Computed values

1. elementary step Mo(acac)3* → Mo(CH3C(O)CC(CH3)O)(acac)2* + H* on Mo(110) with 4.6 CH3 nm⁻² preadsorbed, 1.75 nm² cell, acac: acetylacetonate: rev-vdW-DF2 (remark: this method missed its lab check on clean surfaces' barriers; any barrier to entering the layer is left out) transition-state energy relative to the gas-phase reactant -2.81 eV
2. the reaction Ru(C6H6)(tmm)* → Ru(CH2C(CH)CH2)(C6H6)* + H* on Ru(0001) precovered with 10.1 O per nm², 1.59 nm² cell, tmm: trimethylenemethane: rev-vdW-DF2 (remark: this method missed its lab check on clean surfaces' barriers; any barrier to entering the layer is left out) transition-state energy relative to the gas-phase reactant 0.03 eV
3. conversion of surface-bound CH3CH2OH to surface-bound CH3CH2O and one H adatom on Ir(111) with acac preadsorbed at an areal density of 3.1 nm⁻², 1.61 nm² cell, acac: acetylacetonate: RPBE//rev-vdW-DF2 (remark: the layer has a lower arrangement that the search missed; the layer rearranges into a lower form than its reference; the search may have missed a lower arrangement of the layer; any barrier to entering the layer is left out) transition-state energy relative to the gas-phase reactant 1.98 eV
4. the reaction Rh(CH2CHCH2)(CO)2* → Rh(CH2CHCH)(CO)2* + H* on Rh(211) precovered with 7.5 CO per nm², 1.07 nm² cell: r2SCAN+rVV10//rev-vdW-DF2 (remark: the same calculation in rev-vdW-DF2 missed its lab check on clean surfaces' barriers; the barrier may be too high, as the path starts above the reactants' lowest state; the layer rearranges into a higher form than its reference, and a lower one may exist; the slab's lower magnetic state isn't used) transition-state energy relative to the gas-phase reactant -2.42 eV